Compound	Space group	Method	Result
Rb6SeI2Br2	C2/m	r2SCAN+rVV10	bromine 4p occupation number per atom 5.8; band center ε_4p − E_VBM of occupied Br states -2.76 eV
Tl2CeNpO6 (thallium cerium neptunium oxide)	#225	r2SCAN+U	thallium 6s occupation number per atom 1.8; band center ε_6s − E_VBM of occupied Tl states -2.86 eV; thallium 6p occupation number per atom 0.5; band center ε_6p − E_VBM of occupied Tl states -2.76 eV; cerium 5d occupation number per atom 1.4; band center ε_5d − E_VBM of occupied Ce states -3.44 eV
Ra4CeMn3O12 (radium cerium manganese oxide)	#166	r2SCAN+U	oxygen 2p occupation number per atom 5.0; band center ε_2p − E_VBM of occupied O states -1.87 eV
Rb2Sc2ZrS6 (rubidium scandium zirconium sulfide)	#12	r2SCAN+rVV10	rubidium 4p occupation number per atom 6.0; band center ε_4p − E_VBM of occupied Rb states -10.48 eV; scandium 3d occupation number per atom 1.6; zirconium 4d occupation number per atom 2.5; sulfur 3p occupation number per atom 4.9; band center ε_3p − E_VBM of occupied S states -1.98 eV